First-principles data

Ru2SrGe2B in P4/mmm by r2SCAN -> field gradient Vzz (Sr) -3.60 ×10²¹ V/m², field gradient's asymmetry (Sr) 0.00, quadrupole coupling size (Sr) 26.5 MHz, highest NQR line (Sr) 4.42 MHz, field gradient Vzz (Ru) 5.21 ×10²¹ V/m², field gradient's asymmetry (Ru) 0.30
YLaNBr3 in C2/m by HSE06 -> calculated band gap 2.83 eV
C8H3F2NO in P212121 by r2SCAN with spin–orbit coupling -> r2SCAN gap with the coupling 2.56 eV
Ca3Co4Si4 in I-43m by r2SCAN -> field gradient Vzz (Ca) -6.87 ×10²¹ V/m², field gradient's asymmetry (Ca) 0.00, quadrupole coupling size (Ca) 6.78 MHz, highest NQR line (Ca) 1.45 MHz, field gradient Vzz (Co) -1.05 ×10²¹ V/m², field gradient's asymmetry (Co) 0.00